Computed values

formula; system; theory; remark; mean adsorption energy per N atom (N taken from gaseous NH3 minus 3/2 H2, negative if exothermic) [eV]
layer of atomic N on the Mo(110) surface; 5.3 × 10¹⁴ N atoms/cm²; BEEF-vdW on rescaled rev-vdW-DF2 geometries; the same calculation in rev-vdW-DF2 missed its lab check on pure metals; -0.88
a layer of atomic N on the W(110) surface; 5.3 N atoms/nm²; RPBE on rescaled rev-vdW-DF2 geometries; the same calculation in rev-vdW-DF2 missed its lab check on pure metals; -0.69